First-principles data

CH3CHNHCH3 adsorbed on Ru(10-15) | rev-vdW-DF2 (remark: this method missed its lab check) | formation energy E_f with respect to gaseous CH₄, NH₃ and H₂ 0.89 eV
MoO(NH)(OH)Cl* dissociation to MoO(OH)Cl* + NH* on β-Mo₂N(001) (Mo/N termination) | rev-vdW-DF2 | r(Mo···N) of the scissile bond in the transition structure 2.74 angstrom | TS imaginary mode frequency with a frozen slab (absolute value) 176 cm-1 | net adsorbate charge at the transition state from Bader analysis -1.70 e | zero-point energy contribution to the forward activation barrier -0.02 eV
MoO₂Cl₂-adsorbed hydroxylated bixbyite Y₂O₃ (111) surface, 3.1 bridging OH groups/nm², molecularly adsorbed at 0.52 per nm² | RPBE-D3//r²SCAN+rVV10 (remark: not checked against measurements; at best metastable, as a reacted form is lower in r2SCAN+rVV10) | ΔE_ads (negative means binding) -2.34 eV
amorphous oxide of In and Zn in the atomic ratio 1:1, O atom (bonded to 1 In and 3 Zn at 1.92 to 2.35 Å), non-defective cell, melt-quench realization 2 | r2SCAN (remark: such values missed their lab check; a learned potential made the glass) | NQCC C_Q for ¹⁷O 3.82 MHz | ηQ 0.44
aqueous cleavage of the Hf-N bond of Hf(NH2)3-NHHf(NH2)3 (a cluster model of a nitrogen-rich nitride of Hf) by H2O2 (keeping its O-O bond), 3 additional explicit water molecules, 1 M etchant, pathway in which the metal first binds the incoming group | PBE0-D3(BJ)/SMD//B3LYP-D4 (remark: this method missed its lab check; the change with temperature is unreliable; rough, as its top isn't a saddle; the metal has fewer neighbors than in many solids, so may react far more easily than its film; the metal may hold too few waters; ωB97M-V's barriers on metals are below measured ones; forms with a further bridge, which can be much lower, were left out) | base-10 logarithm of the per-bond Eyring rate in s⁻¹ at 80 °C and an etchant concentration of 1 mol L⁻¹ 6.0
gaseous Ir(allyl)(CO)⁺, cation of: (allyl)(carbonyl)iridium | ωB97M-V//ωB97X-D3(BJ) | lowest-energy spin multiplicity 2
an isolated pair of neutral Y and Sn atoms, lowest electronic state found, relative to the separate atoms | scalar-relativistic MP2 (remark: not checked against measurements) | potential energy of interaction with the atoms 2.6 Å apart -1.482 eV
hcp Mg in P63/mmc | RPBE (remark: not checked against measurements) | ballistic conductance per unit area across the (0001) plane 0.773 ×10¹⁵ S/m² | ballistic conductance per unit area across the (101̄0) plane 0.746 ×10¹⁵ S/m² | ballistic conductance per unit area across the (112̄0) plane 0.756 ×10¹⁵ S/m² | ballistic conductance per unit area across the (101̄1) plane 0.768 ×10¹⁵ S/m² | direction-averaged specific Sharvin conductance 0.775 ×10¹⁵ S/m²
amorphous InGaZnO4 of low density (5.24 g/cm³), O atom (bonded to 1 Ga and 2 Zn; 2.99 Å from the defect) at an O vacancy holding one H (charge +1; as H on metal; the missing O was bonded to 1 In, 1 Ga and 1 Zn; nearest metals Ga at 1.5 Å, Zn at 2.4 Å, In at 3.3 Å, Zn at 3.4 Å and Zn at 3.4 Å) | r2SCAN (remark: such values missed their lab check; a learned potential made the glass) | NQCC C_Q for ¹⁷O 4.77 MHz | ηQ 0.37
Si(OEt)4 adsorbed on Si(100)-(2×1), with one NH2 and one H on each dimer, and every NH2 on the same side of the row, coverage 0.85 per nm², intact | rev-vdW-DF2//r²SCAN+rVV10 (remark: not checked against measurements) | ΔE_ads (negative means binding) -0.71 eV
gas-phase reaction Lu(OtBu)3 → Lu(OH)(OtBu)2 + Me2C=CH2 | r²SCAN-D4//PBE0-D3(BJ) (remark: not checked against measurements) | HTS − H_reactants at 298 K, single step 249.8 kJ/mol
gas-phase reaction SiCl3(CH2CH2CH3) + Si(OH)(OSiH3)3 → Si(OSiH3)3(OSiCl2(CH2CH2CH3)) + HCl, second reactant: a molecular model of a lone silanol; surface modeled: silica | PBE0-D3(BJ)//ωB97X-D3(BJ) (remark: not checked against measurements; part of the path wasn't followed, so the barrier may be higher) | Δ‡H at 298 K (singlet PES, referenced to separated reactants) 44.1 kJ/mol
a-HfSiO₄, reaction Hf-O + H2 → Hf-H + H-O of one molecule with one Hf-O bond, one typical site with d(Hf–O) = 2.07 Å, CN(attacked Hf) = 6 O, CN(leaving O) = 1 Si + 2 Hf, angles at O = 100° and 141° to this bond | rev-vdW-DF2 on r²SCAN+rVV10 geometries (remark: barely checked against measurements; a learned potential made the glass; probably about 0.2 eV too low, to judge by coupled cluster on molecules; the search is unsure in glasses with a metal; the attacked bond doesn't fully break) | reaction barrier measured from the free molecule and the empty glass 1.95 eV | activation energy Ea from the lowest-energy pre-reaction state at the bond 1.71 eV
unmodified anatase TiO₂(101), ligand transfer O* + Hhfac → O-H* + hfac*, which hands hfac to a top Ti atom (originally bonded to 5 O), 1.55 nm² surface cell | ωB97M-V//r²SCAN+rVV10 (remark: not checked against measurements) | adsorption energy E_ads prior to reaction, with negative values for exothermic adsorption -1.12 eV | product energy with respect to the separated reactants -1.21 eV | reaction energy (from the separated reactants to the product, in the surface's lowest form found) -1.52 eV
β-Si3N4(0001) with 6.0 NH2 and 6.0 NH per nm², reaction N-SiCl3* + N2H4 → N-SiCl2(NHNH2)* + HCl (co-reactant's ligand exchange; following N-H* + SiCl4 → N-SiCl3* + HCl; the grafted Si is bonded to one NH of the surface), 1.50 nm² cell | ωB97M-V//r²SCAN+rVV10 with a CCSD(T) cluster correction (remark: r2SCAN+rVV10 missed its lab check on barriers; other bonds change too) | barrier for the back reaction of the adsorbed products 0.92 eV | overall activation energy, largest rise from any state to a later one, with desorption included 1.01 eV
amorphous HfO₂ with 6.7 OH groups/nm², O atom (bonded to H and C, and to Hf of the surface) of intact adsorbed EtOH, 0.84 nm⁻² coverage | HSE06 ΔSCF on r²SCAN+rVV10 geometries (remark: its lab check passed, but had no case like this; one small patch, and a learned potential made the glass) | O 1s binding energy (referenced to the vacuum level of the adsorbate-free surface, calibrated to one measured line) 538.07 eV | O 1s core-level shift with respect to the substrate line 3.72 eV
Si at the Rh(111)/β-Si₃N₄(0001) coincidence interface, area per solute 1.56 nm², supercell with 25:3 surface cells, rotation angle 30°, in-plane strains in Si₃N₄ of 2% and 2% | RPBE (remark: the same calculation in r2SCAN missed its lab check; an idealized interface, with no sites tried inside the Si3N4) | Rice-Wang strengthening energy per solute atom (positive = strengthening, negative = embrittling), solute remaining on the Rh surface 0.30 eV
otherwise H-covered 4H-SiC(0001), reaction BH2* → BH* + H* (decomposition of an adsorbed fragment; the group's H moves to a surface Si atom that is two bonds from its site) at two neighbouring top atoms (Si-BH2 and bare Si), 0.98 nm² cell | r²SCAN+rVV10 | d(H–Si) at the TS (bond formed) 1.56 angstrom | TS bond length of the B–H bond that is cleaved 1.84 angstrom | minimum possible magnitude of the imaginary frequency at the saddle point 264 cm-1
single Ru adatom on bare wurtzite ZnO(10-10) | r²SCAN+rVV10 (remark: the adatom is metastable, as it's lower once it enters or rearranges the surface; functionals disagree on its spin) | nearest O neighbor distance at the minimum-energy binding site 2.29 angstrom | perpendicular height over the clean surface's highest atom, in the most favorable site 1.26 angstrom | Bader charge at the preferred adsorption site 0.42 e | size of the adatom's Hirshfeld spin moment at its lowest-energy binding site 3.34 μB
amorphous WO3 with 4.1 OH per nm² (a model of tungsten's native oxide) versus amorphous HfO2 with 6.7 OH per nm², initial uptake of tetrakis(dimethylamido)hafnium after the inhibitor bis(dimethylamino)dimethylsilane (100 Pa; a full layer wherever it stays), precursor at 10 Pa | transition-state theory on optB88-vdW//r²SCAN+rVV10 (no better than guessing on published processes) (remark: r2SCAN+rVV10 missed its lab check on sticking probabilities; first steps on ideal surfaces, not a film's selectivity; one patch of a glass that a learned potential made; the limits are for a further step that takes 1 s or no time; this approach missed its lab check on selectivity; uptake on HfO2 is rough; uptake on oxidised W is rough) | lower limit of log10(uptake rate on oxidized W / uptake rate on HfO₂) at 150 °C -10.1 | lower limit of log10(uptake rate on oxidized W / uptake rate on HfO₂) at 250 °C -7.8 | lower limit of log10(uptake rate on oxidized W / uptake rate on HfO₂) at 350 °C -6.3 | upper limit of the common logarithm of the ratio of the uptake rate on oxidized tungsten to that on HfO₂ at 150 °C -3.1 | upper limit of the common logarithm of the ratio of the uptake rate on oxidized tungsten to that on HfO₂ at 250 °C -2.1 | upper limit of the common logarithm of the ratio of the uptake rate on oxidized tungsten to that on HfO₂ at 350 °C -1.5
amorphous Al₂O₃ with 7.2 OH/nm², H2O adsorbed on a full inhibitor layer of bis(dimethylamino)dimethylsilane (bound by SiMe2(NMe2)2 + H* → SiC4H12N* + C2H7N; 1.8 per nm²), 1.11 nm² supercell | HSE06-D3(BJ)//r²SCAN+rVV10 (remark: r2SCAN+rVV10 missed its lab check on layers' densities and losses; one patch of a glass that a learned potential made; the slab has a lower form) | adsorption energy for molecular (undissociated) adsorption, negative if favourable -0.73 eV
HCN adsorbed on Ir(211) | r²SCAN+rVV10//rev-vdW-DF2 (remark: the same calculation in rev-vdW-DF2 missed its lab check) | binding energy to the surface (negative if bound) -2.27 eV | formation energy E_f with respect to gaseous CH₄, NH₃ and H₂ 1.32 eV
protonolysis reaction TaCl₅(g) + CH₃OH(g) → Ta(CH₃O)Cl₄(g) + HCl(g) | ωB97M-V//ωB97X-D3(BJ) (remark: this method missed its lab check on transition metals' reaction enthalpies) | heat of reaction ΔH at 298 K -38.7 kJ/mol | Gibbs free energy of the products relative to the reactants at 100 °C and 1 bar -37.0 kJ/mol | Gibbs free energy of the products relative to the reactants at 200 °C and 1 bar -36.2 kJ/mol | Gibbs free energy of the products relative to the reactants at 300 °C and 1 bar -35.3 kJ/mol | Gibbs free energy of the products relative to the reactants at 400 °C and 1 bar -34.5 kJ/mol
the gas-phase reaction BEt3 → BHEt2 + C2H4 | transition-state theory on PBE0-D3(BJ)//ωB97M-V (remark: not checked against measurements; the saddle lies below the separated products) | log10 of the high-pressure-limit rate constant in s⁻¹ at 200 °C -3.1 | log10 of the high-pressure-limit rate constant in s⁻¹ at 300 °C -0.3 | log10 of the high-pressure-limit rate constant in s⁻¹ at 400 °C 1.7